First-principles data

Crystal  Symmetry  System  Theory  Remark  Formation enthalpy [eV]
CsB3H3  Fm-3m  neutral B vacancy, 28-atom cell, from the pure elements  PET-OMat-S (machine-learned potential)  -  2.6
Ni6ZnGa8 intermetallic  R-3  neutral gallium monovacancy (6-fold site), 30-site supercell, all Δμ = 0 relative to the elemental phases  HSE06 hybrid DFT  doubtful: it includes the strain energy of another functional's geometry  2.5
B1 N2 Ti4  Cmcm  neutral titanium monovacancy (next to 3 N), 42-site supercell, all Δμ = 0 relative to the elemental phases  PET-MAD-S 1.6 (machine-learned potential)  -  3.8
Mg14InSn  P4/mmm  neutral Mg vacancy (site 1 of 5), 32-atom cell, from the pure elements  MACE-MPA-0 (machine-learned potential)  -  0.7
hafnium tungsten nitride HfWN  P3m1  neutral tungsten on the hafnium site, 27-site supercell, all Δμ = 0 relative to the elemental phases  vdW-DF3-opt1  doubtful: it includes the strain energy of another functional's geometry  2.5
hafnium gallium sulfide HfGaS  P4/nmm  neutral sulfur monovacancy, 48-site supercell, all Δμ = 0 relative to the elemental phases  PET-OMat-S (machine-learned potential)  -  3.8
cadmium tin iodide CdSn2I6  C2/m  neutral iodine monovacancy (next to 2 Cd and 1 Sn), 27-site supercell, all Δμ = 0 relative to the elemental phases  rVV10  doubtful  2.8
HfPt6Cu intermetallic  P4/mmm  neutral copper monovacancy, 32-site supercell, all Δμ = 0 relative to the elemental phases  DFT (PBEsol)  -  1.2
As2 In4 N1 P1  Pmm2  neutral phosphorus on the indium site (next to 2 N), 32-site supercell, all Δμ = 0 relative to the elemental phases  r2SCAN meta-GGA  -  1.3
Al1 C1 O1 Y1  R-3m  neutral aluminum on the yttrium site (next to 6 O), 32-site supercell, all Δμ = 0 relative to the elemental phases  r2SCAN meta-GGA  -  2.7
La2AuGa7 intermetallic  P-4m2  neutral gallium on the lanthanum site, 30-site supercell, all Δμ = 0 relative to the elemental phases  PET-OMat-S (machine-learned potential)  -  3.2
barium gold tin arsenide Ba2Au2SnAs  P-6m2  neutral arsenic monovacancy, 24-site supercell, all Δμ = 0 relative to the elemental phases  MS0  doubtful: it includes the strain energy of another functional's geometry  1.9